According to PBE+D3(BJ), β-GaS (biaxial ε∥ = -1.6%, (0001) plane) has a strain normal to the (0001) plane of 0.743 %.
At the PBE+D3(BJ) level, TeSe in P3221 (biaxial ε∥ = -0.8%, (0001) plane) shows a strain normal to the (0001) plane of 0.591 %.
According to DFT (PBEsol), Ca3FeN3 in P63/m (+0.5% biaxial strain in the (0001) plane) has a strain normal to the (0001) plane of -0.237 %.
At the rev-vdW-DF2 level, MoSeTe in P-6m2 (biaxial ε∥ = -1%, (0001) plane) shows a strain normal to the (0001) plane of 0.523 %.